First-principles data

We ran r²SCAN-D4//ωB97X-D3(BJ) on gaseous H2SO4 (name: sulfuric acid) (remark: not checked against measurements) and found that its adiabatic electron affinity (the anion is in loosely held pieces) is 1.97 eV and its anion vertical detachment energy (the anion is in loosely held pieces) is 3.99 eV.
When the reaction Hhfac* → hfac* + H* on Ru(0001) (Hhfac: hexafluoroacetylacetone (enol), hfac: hexafluoroacetylacetonate) is calculated with r²SCAN+rVV10//rev-vdW-DF2 (remark: the same calculation in rev-vdW-DF2 missed its lab check), the activation barrier from the adsorbed reactant is 0.79 eV and the energy of the transition state relative to the gas-phase reactant is -2.06 eV.
When Si<sub>2</sub>H<sub>6</sub> on the silicon-terminated IrSi(011) surface, Miller index referred to axes b < a < c is calculated with r²SCAN+rVV10//rev-vdW-DF2 (remark: the same calculation in rev-vdW-DF2 missed its lab check on binding energies; some starts fell apart, so it may be short-lived), the harmonic free energy of adsorption at 10 Pa (200 °C) is 0.58 eV, the harmonic free energy of adsorption at 10 Pa (300 °C) is 0.81 eV and the harmonic free energy of adsorption at 10 Pa (400 °C) is 1.03 eV.
We ran harmonic transition-state theory on optB88-vdW//rev-vdW-DF2 on SiH<sub>2</sub>Br<sub>2</sub>_ad → SiHBr<sub>2</sub>_ad + H_ad on TiSi<sub>2</sub>(021) (C49 phase, Si termination, axes b > c > a) (remark: the same calculation in rev-vdW-DF2 missed its lab check on barriers; DFT didn't follow the whole path) and found that its log10 of the forward rate constant in s⁻¹ (200 °C) is 9.8, its log10 of the forward rate constant in s⁻¹ (300 °C) is 10.1, its log10 of the forward rate constant in s⁻¹ (400 °C) is 10.3, its log10 of the backward rate constant in s⁻¹ (300 °C, per site at unit coverages) is 2.5 and its log10 of the reaction probability per collision from the gas (300 °C) is -2.3.